## parallel-stacked CdCl$_{2}$ (top)/SnSe$_{2}$ (bottom) bilayer in the AbC AbC configuration, sites lettered from the bottom, anions in capitals, strained to a common lattice
HSE06 on r2SCAN+rVV10 geometries results
remark: not checked against measurements
VB maximum at 0.25 of the Γ-to-M segment (upper vacuum level set to zero): -6.473 eV
wavefunction weight on layer 1 from the bottom at the valence band edge E$_{v}$: 100 %
wavefunction weight on layer 2 from the bottom at the valence band edge E$_{v}$: 0.00 %
conduction band minimum at M relative to the top vacuum level: -4.987 eV
wavefunction weight on layer 1 from the bottom at the conduction band edge E$_{c}$: 99 %
wavefunction weight on layer 2 from the bottom at the conduction band edge E$_{c}$: 1 %

## monoclinic HfO2 (P21/c), Ca on Hf's site next to S on O's site, charge +1, spin 1/2, on the O site with 3 Hf at a mean 2.08 Å, about C1 symmetry
r2SCAN on HSE06 geometries results
remark: this charge is never the stable one
total spin-up minus spin-down population of the Ca atoms: 0.02 electrons
total spin-up minus spin-down population of the Hf atoms: 0.01 electrons
total spin-up minus spin-down population of the O atoms: 0.51 electrons
total spin-up minus spin-down population of the S atoms: 0.46 electrons